Calculated properties

Compound	Case	Method	Remark	Result
unmodified RuO2 (110) surface	ordered monolayer of the thiol C12H26S (R-SH → RS* + H*, R = dodecyl, H* on a surface anion), 2.55 molecules per square nanometre, with 1 in the computational cell	r²SCAN+rVV10 on rev-vdW-DF2 geometries	this kind of calculation missed its lab check; r2SCAN+rVV10's magnetism here may be an artefact; such changes were mostly too negative; without spin, though the layer may be magnetic	change in work function on coating -0.78 eV
hydroxylated rutile SnO2(110), with 4.7 terminal OH and 4.7 bridging OH per nm²	ordered monolayer of the silanetriol C4H12O3Si (O-H* + R-Si(OH)3 → O-Si(OH)2R* + H2O, R = butyl), 3.11 molecules per square nanometre, with 2 in the computational cell	rev-vdW-DF2	this kind of calculation missed its lab check; sensitive to the slab's thickness; such changes were mostly too negative; the silanes aren't cross-linked; includes a rearrangement of the surface	change in work function on coating (the step in the vacuum level, with no band bending) -0.05 eV
bare WC(0001), ending in W	ordered monolayer of the amine C18H39N (R-NH2 → RNH2*, R = octadecyl), 5.47 molecules per square nanometre, with 2 in the computational cell	optB88-vdW on rev-vdW-DF2 geometries	this kind of calculation missed its lab check; such changes were mostly too negative; noisy by about 0.05 eV	change in work function on coating -3.06 eV
bare (010) facet of the β polymorph of Ga2O3	ordered monolayer of the alcohol C8H18O (R-OH → RO* + H*, R = octyl, H* on a surface anion), 1.46 molecules per square nanometre, with 1 in the computational cell	r²SCAN+rVV10 on rev-vdW-DF2 geometries	this kind of calculation missed its lab check; such changes were mostly too negative; includes a rearrangement of the surface	change in work function on coating (the step in the vacuum level, with no band bending) -0.53 eV
bare RuAl(110)	ordered monolayer of the phosphonic acid C6H6F9O3P (R-PO(OH)2 → RPO3H* + ½ H2, R = 1H,1H,2H,2H-perfluorohexyl), 2.28 molecules per nm², 2 per cell	r²SCAN+rVV10 on rev-vdW-DF2 geometries	this kind of calculation missed its lab check; r2SCAN+rVV10's magnetism here may be an artefact; such changes were mostly too negative	change in work function on coating -0.21 eV
bare Rh(111)	ordered monolayer of the phosphonic acid C6H6F9O3P (R-PO(OH)2 → RPO3H* + ½ H2, R = 1H,1H,2H,2H-perfluorohexyl), 3.22 molecules per nm², 2 per cell	BEEF-vdW on rev-vdW-DF2 geometries	this kind of calculation missed its lab check; such changes were mostly too negative	change in work function on coating 0.21 eV
rutile TiO2, clean (110) surface	ordered monolayer of the sulfonic acid C18H38O3S (R-SO3H → RSO3* + H*, R = octadecyl, H* on a surface anion), 3.49 molecules per square nanometre, with 2 in the computational cell	r²SCAN+rVV10 on rev-vdW-DF2 geometries	this kind of calculation missed its lab check; sensitive to the slab's thickness; such changes were mostly too negative	change in work function on coating (the step in the vacuum level, with no band bending) -0.66 eV
(0001) face of bare titanium	ordered monolayer of the phosphonic acid C4H11O3P (R-PO(OH)2 → RPO3H* + ½ H2, R = butyl), 3.37 molecules per square nanometre, with 1 in the computational cell	r²SCAN+rVV10 on rev-vdW-DF2 geometries	this kind of calculation missed its lab check; r2SCAN+rVV10's magnetism here may be an artefact; such changes were mostly too negative; a packing that reacted further is lower, so the layer may not last; without spin, though the layer may be magnetic	change in work function on coating -2.14 eV
(100) face of bare copper	ordered monolayer of the phosphonic acid C2H7O3P (R-PO(OH)2 → RPO3H* + ½ H2, R = ethyl), 4.51 molecules per square nanometre, with 2 in the computational cell	optB88-vdW on rev-vdW-DF2 geometries	this kind of calculation missed its lab check; such changes were mostly too negative; noisy by about 0.05 eV	change in work function on coating -0.93 eV
unmodified MgO (100) surface	ordered monolayer of the phosphonic acid C12H27O3P (R-PO(OH)2 → RPO3H* + H*, R = dodecyl, H* on a surface anion), 4.55 molecules per square nanometre, with 2 in the computational cell	optB88-vdW on rev-vdW-DF2 geometries	this kind of calculation missed its lab check; such changes were mostly too negative; protons moved, so the layer isn't quite the equation's product; the molecules pull a cation off the surface, and may etch it	change in work function on coating (the step in the vacuum level, with no band bending) 0.07 eV
clean monoclinic HfO2(001)	ordered monolayer of the carboxylic acid C7H5F9O2 (R-COOH → RCOO* + H*, R = 1H,1H,2H,2H-perfluorohexyl, H* on a surface anion), 3.79 molecules per square nanometre, with 1 in the computational cell	optB88-vdW on rev-vdW-DF2 geometries	this kind of calculation missed its lab check; such changes were mostly too negative; the surface may rebuild to a lower form; includes a rearrangement of the surface	change in work function on coating (the step in the vacuum level, with no band bending) -0.03 eV
unmodified AlN (10-10) surface	ordered monolayer of the phosphonic acid C18H39O3P (R-PO(OH)2 → RPO3H* + H*, R = octadecyl, H* on a surface anion), 4.32 molecules per square nanometre, with 2 in the computational cell	rev-vdW-DF2	this kind of calculation missed its lab check; such changes were mostly too negative; protons moved, so the layer isn't quite the equation's product; the molecules pull a cation off the surface, and may etch it	change in work function on coating (the step in the vacuum level, with no band bending) -1.20 eV
unmodified GaN (10-10) surface	ordered monolayer of the phosphonic acid C6H2F5O3P (R-PO(OH)2 → RPO3H* + H*, R = pentafluorophenyl, H* on a surface anion), 2.43 molecules per square nanometre, with 2 in the computational cell	optB88-vdW on rev-vdW-DF2 geometries	this kind of calculation missed its lab check; such changes were mostly too negative; protons moved, so the layer isn't quite the equation's product	change in work function on coating (the step in the vacuum level, with no band bending) 1.78 eV
unmodified ZrN (100) surface	ordered monolayer of the thiol C6H6S (R-SH → RS* + ½ H2, R = phenyl), 3.18 molecules per square nanometre, with 1 in the computational cell	BEEF-vdW on rev-vdW-DF2 geometries	this kind of calculation missed its lab check; such changes were mostly too negative	change in work function on coating 0.91 eV
(111) face of bare platinum	ordered monolayer of the phosphonic acid C18H39O3P (R-PO(OH)2 → RPO3H* + ½ H2, R = octadecyl), 5 molecules per square nanometre, with 1 in the computational cell	rev-vdW-DF2	this kind of calculation missed its lab check; such changes were mostly too negative; includes a rearrangement of the surface	change in work function on coating -2.35 eV
(110) face of bare tungsten	ordered monolayer of the phosphonic acid C6H7O3P (R-PO(OH)2 → RPO3H* + ½ H2, R = phenyl), 4.04 molecules per square nanometre, with 2 in the computational cell	BEEF-vdW on rev-vdW-DF2 geometries	this kind of calculation missed its lab check; such changes were mostly too negative; a ring has leant over, and binds through its carbons; a proton has passed between the heads, so the equation gives their average form	change in work function on coating -0.43 eV
clean monoclinic ZrO2(001)	ordered monolayer of the amine C6H7N (R-NH2 → RNH2*, R = phenyl), 2.48 molecules per square nanometre, with 2 in the computational cell	rev-vdW-DF2	this kind of calculation missed its lab check; such changes were mostly too negative; the surface may rebuild to a lower form; includes a rearrangement of the surface	change in work function on coating (the step in the vacuum level, with no band bending) -1.29 eV
(111) face of bare iridium	ordered monolayer of the amine C6H7N (R-NH2 → RNH2*, R = phenyl), 4.49 molecules per square nanometre, with 2 in the computational cell	r²SCAN+rVV10 on rev-vdW-DF2 geometries	this kind of calculation missed its lab check; such changes were mostly too negative; not every molecule is bonded to the surface	change in work function on coating -2.07 eV
(111) face of bare aluminum	ordered monolayer of the alkyne C20H38 (R-C≡CH → RCC* + ½ H2, R = octadecyl), 4.84 molecules per square nanometre, with 1 in the computational cell	optB88-vdW on rev-vdW-DF2 geometries	this kind of calculation missed its lab check; such changes were mostly too negative; noisy by about 0.05 eV; a thicker slab binds a little more weakly	change in work function on coating -1.39 eV
bare Pd(111)	ordered monolayer of the carboxylic acid C9H18O2 (R-COOH → RCOO* + ½ H2, R = octyl), 4.36 molecules per nm², 2 per cell	BEEF-vdW on rev-vdW-DF2 geometries	this kind of calculation missed its lab check; r2SCAN+rVV10's magnetism here may be an artefact; such changes were mostly too negative	change in work function on coating -1.00 eV
(111) face of bare nickel	ordered monolayer of the phosphonic acid C8H19O3P (R-PO(OH)2 → RPO3* + H2, R = octyl), 3.85 molecules per square nanometre, with 1 in the computational cell	rev-vdW-DF2	this kind of calculation missed its lab check; such changes were mostly too negative	change in work function on coating -0.72 eV
Ge(111) with a full monolayer of atomic H in atop positions	ordered monolayer of the alkene C6H12 (Ge-H* + R-CH=CH2 → Ge-CH2CH2R*, R = butyl), 3.61 molecules per square nanometre, with 1 in the computational cell	BEEF-vdW on rev-vdW-DF2 geometries	this kind of calculation missed its lab check; such changes were mostly too negative	change in work function on coating (the step in the vacuum level, with no band bending) -0.71 eV
bare w-ZnO(10-10)	ordered monolayer of the carboxylic acid C19H38O2 (R-COOH → RCOO* + H*, R = octadecyl, H* on a surface anion), 2.98 molecules per square nanometre, with 1 in the computational cell	BEEF-vdW on rev-vdW-DF2 geometries	this kind of calculation missed its lab check; such changes were mostly too negative	change in work function on coating (the step in the vacuum level, with no band bending) -0.68 eV
bare tetragonal SrTiO3(001), TiO2-ended	ordered monolayer of C6H6O (R-OH → RO* + H*, R = phenyl, H* on a surface anion), 2.2 molecules per nm², 2 per cell	BEEF-vdW on rev-vdW-DF2 geometries	this kind of calculation missed its lab check; such changes were mostly too negative	change in work function on coating (the step in the vacuum level, with no band bending) 0.16 eV